Simulation summary

[BEEF-vdW] Ir₃B₂ (No. 43), (010) face, 6.0-Å-thick slab (remark: doubtful: it includes the strain energy of another functional's geometry): γ_surf = 2.6 J m⁻²
[HSE06] Ti2VMoC4 (R3m), (11-20) surface, 4.5 Å film (remark: doubtful: it includes the strain energy of another functional's geometry): γ_surf = 3.5 J m⁻²
[r²SCAN] Bi₂ZnLa₆ (No. 189), (10-10) face, 22.4-Å-thick slab: γ_surf = 0.8 J m⁻²
[PBEsol] ThCs₂Cl₆ (No. 225), (111) face, 18.5-Å-thick slab: γ_surf = 0.0 J m⁻²